cubic C1 Pu1 Ru3 [Pm-3m] by DFT (r2SCAN) → Pu 6d partial density of states at the Fermi level per eV per Pu atom 0.079, Pu 5f partial density of states at the Fermi level per eV per Pu atom 0.50, Ru 4d partial density of states at the Fermi level per eV per Ru atom 0.48, C 2p partial density of states at the Fermi level per eV per C atom 0.028
tetragonal Ca1 P1 Rh2 Si1 [I4mm] by DFT (r2SCAN) (remark: metallic, and in good metals electrons carry most of the heat) → ratio of bulk to shear moduli (K/G) 1.69, longitudinal elastic wave velocity (v_l) 6.22 km/s, shear wave velocity 3.58 km/s, mean sound velocity v_m 3.97 km/s, Debye temperature T_D 469 K, minimum lattice contribution to the thermal conductivity 1.2 W/(m·K)
Ti4C2SbTe [P-6m2] by DFT (r2SCAN) → ε_2 at 0.5 eV excluding the intraband (Drude) term 59, ε_2 at 0.75 eV excluding the intraband (Drude) term 40, ε_2 at 1 eV excluding the intraband (Drude) term 38, ε_2 at 1.25 eV excluding the intraband (Drude) term 33, ε_2 at 1.5 eV excluding the intraband (Drude) term 21, ε_2 at 2 eV excluding the intraband (Drude) term 15
monoclinic B5 Nd1 Ni1 O10 [P21/c] by r2SCAN+U → 46 component of the elastic stiffness tensor in Voigt notation 2.7 GPa